Calculated properties

MoO3, 2D form | HSE06@PBE | electron affinity 6.34 eV
Rh3YC (Pm-3m), uniaxial strain ∥ [111]: +3%, transverse dimensions constant | DFT (PBEsol) | total energy per atom referenced to zero strain 12.26 meV atom⁻¹ | σ_uniaxial (tensile > 0) 9.230 GPa
calcite-type AlBO3 (R-3c) | DFT (r2SCAN) | min. optical phonon freq. at Γ (imag. as negative) 325.5 1/cm
ReMoSe4 (P-6m2), lattice parameters set to MoReS4 values | rVV10 (remark: doubtful) | DOS near EF (about ±0.2 eV) 0.517 states/eV per atom
cubic ZrSrO3 (Pm-3m) | DFT (PBE) (remark: doubtful) | direction-averaged hole mass mh (harmonic mean) 1.294 m_e
PtNi4 (R-3m), +1% biaxial strain in the (0001) plane | rVV10 | DOS near EF (about ±0.2 eV) 1.625 states/eV per atom | spin polarization near EF -76.85 % | max. atomic spin moment ms 0.750 Bohr magnetons
NiCo2Ru2 (R3m), lattice parameters set to Fe2Co2Ni values | DFT (PBEsol) | DOS near EF (about ±0.2 eV) 1.192 states/eV per atom | spin polarization near EF -23.37 % | max. atomic spin moment ms 1.562 Bohr magnetons
HgNiLaSi (Cmmm), +2% equibiaxial strain in (001) | DFT (PBE) | cell volume per atom 21.3 Å³/atom